Simulation summary

PBEsol run on YAsO (Imm2) finished: theoretical band gap = 0.00 eV
EAM (force field) run on NiCu5Al6 (Cmmm) (remark: doubtful: it relaxed to a cell whose proportions differ from the given one's by over 8%) finished: lowest optical phonon at the zone centre (negative if imaginary) = -59.30 cm⁻¹
HSE06 run on (11-20)-oriented InAl₃As₃Sb surface (No. 156), 6.2 Å film finished: theoretical smallest direct gap = 1.401 eV
TM run on Co₅Ag₂Cu (No. 156), substitutional Cd impurity at the Ag site (next to 6 Ag and 6 Co), 12.5% Cd finished: density of states within about 0.4 eV of the Fermi level = 0.769 states/eV per atom, spin polarisation near the Fermi level = -57.39 %, net spin moment of the cell = 33.41 μB, largest spin moment on one atom = 1.777 μB
PBEsol run on (100)-oriented Mn₂CoAl₂B₂ surface (No. 65), 5.7 Å film finished: density of states within about 0.2 eV of the Fermi level = 0.664 states/eV per atom, spin polarisation near the Fermi level = -20.01 %, largest spin moment on one atom = 2.270 μB
LDA run on BaAuO₂ (No. 194), substitutional N impurity at the O site, 1 in 16 finished: density of states within about 0.4 eV of the Fermi level = 1.088 states/eV per atom
PBEsol run on B₆PAs₃Sb₂ (No. 156), neutral P vacancy defect, 48-atom cell finished: net spin moment of the cell = 1 μB
PBEsol run on BaSrLaFeO₆ (No. 216) (remark: not the ground state) finished: volume = 14.2 Å³/atom
r2SCAN run on RbNaS (No. 129), substitutional Zn impurity at the Na site, 1 in 8 finished: lattice constant a = 4.725 Å, lattice constant c = 7.531 Å, mean distance from the doped site to its 4 nearest neighbours = 2.513 Å, change in volume per atom = 1.159 %
rMS-RPBEl run on CsCaCO₃F (No. 189), substitutional B impurity at the C site (site 2 of 2), 1 in 6 finished: net spin moment of the cell = 0.939 μB, largest spin moment on one atom = 0.208 μB
vdW-DF2 run on (11-20)-oriented Ni₂CuAl₄ surface (No. 160), 4.1 Å film (remark: doubtful: it includes the strain energy of another functional's geometry) finished: surface energy = 0.87 J/m2
r2SCAN run on RbNaZnS₂ (No. 15) finished: formation energy = -1.23 eV/atom
PET-OMat-S (machine-learned potential) run on VCrB₂ (No. 38), substitutional W impurity at the vanadium site, 1 in 7 finished: substitution energy = 1.04 eV
HSE06 run on Pb₂Sn₈SeSTe₈ (No. 65) (remark: doubtful: it includes the strain energy of another functional's geometry) finished: energy of mixing from PbSn4SeTe4 and PbSn4STe4 in the I4/mmm structure = -0.067 meV/atom
LDA run on Si2C (I41/amd), (110) surface, 8.0 Å film finished: work function = 5.04 eV
r²SCAN+SOC run on HfPdTe₄ (No. 164) (remark: doubtful) finished: density of states within about 0.4 eV of the Fermi level = 0.393 states/eV per atom